Computed values

intermetallic Zr2InSn (space group P4/mmm, no. 123), point defect Va_Sn[0], 32-atom cell, from the pure elements; DFT-LDA (remark: doubtful: it includes the strain energy of another functional's geometry); defect formation enthalpy ΔH_f 2.94 eV
(010) SnSi6C surface (space group Cm, no. 8), 9.1 Å film; rev-vdW-DF2; work function Φ 4.84 eV